DFT results

| Formula | Theory | Smallest cross-interface atomic separation [Å] | Interface dipole (ID) [eV] |
|---|---|---|---|
| hexagonal C(0001)/rhombohedral Bi2Se3(0001) | r2SCAN+rVV10 | 3.65 | -0.893 |
| cubic ScAs(100)/rhombohedral MoS2(0001) | r2SCAN+rVV10 | 3.20 | -0.286 |
| hexagonal ZrB2(10-11)/rhombohedral CuGaO2(01-12) | r2SCAN+rVV10 | 1.50 | -0.0757 |
| P-6m2 WC(10-10) on P-4m2 AlInAs2(001) [zincblende (100)], fit 3 | r2SCAN+rVV10 | 2.44 | 0.559 |
| I-4 Ni3P(100) on Fm-3m CsH(100), fit 2 | r2SCAN+rVV10 | 1.58 | 4.04 |
| body-centered cubic W(110)/rhombohedral Sb2Te3(0001) | r2SCAN+rVV10 | 2.65 | 0.635 |
| Fm-3m Ca(110) on Pm-3m Ca3SnO(110) | r2SCAN+rVV10 | 2.31 | 1.16 |
| FeSi-type PdGa(100)/tetragonal AgTaF6(001) | r2SCAN+rVV10 | 2.49 | -0.386 |
| P-6m2 WN(10-10) on F-43m ScPtSb(100) | r2SCAN+rVV10 | 2.17 | 0.794 |
| orthorhombic CuTe(001)/orthorhombic Ca3VN3(001) | r2SCAN+rVV10 | 2.70 | 2.01 |
| cubic ScSe(100)/cubic Rb2Se(110) | r2SCAN+rVV10 | 2.76 | 1.44 |
| P-6m2 WN(10-10) on R3m InSe(0001) | r2SCAN+rVV10 | 3.22 | -0.00844 |
| cubic RhSi(110)/orthorhombic Ca2SnO4(101), lattice match 2 | r2SCAN+rVV10 | 1.63 | 1.88 |
| hexagonal Mo2GaC(0001)/cubic MnS(100) | r2SCAN+rVV10 | 2.52 | 1.33 |
| B2 PrCd(110)/orthorhombic Ca3VN3(001) | r2SCAN+rVV10 | 2.50 | 0.687 |
| monoclinic NbSe3(001)/orthorhombic Sr2Sn(100) | r2SCAN+rVV10 | 2.66 | 2.18 |